Within r2SCAN+rVV10 on r2SCAN geometries, one impact of a neutral 50 eV Ar atom on initially bare Si(100), with buckled dimers (p(2×2)), after adding 13.5 F per nm² (incident at 55° from the normal, on a line that passes 1.98 Å from F 1.0 Å above the top and 0.81 Å from F 0.9 Å above the top, slab at 0 K, at the moment of the greatest force on the projectile) (remark: not checked against measurements; one trajectory, not a mean) is found to have a potential energy (relative to the slab at rest and the projectile far away) of 13.24 eV.

Within RPBE on r2SCAN geometries, one impact of a neutral 50 eV Kr atom on clean monoclinic HfO2(-111) surface (0° incidence, aim 0.1 Å from the highest Hf atom, line of flight 1.69 Å from O at 0 Å and 0.10 Å from Hf at −0.9 Å relative to the top, T_slab = 0 K, at F_max on the projectile) (remark: not checked against measurements; one trajectory, not a mean) is found to have a potential energy (relative to the slab at rest and the projectile far away) of 36.62 eV.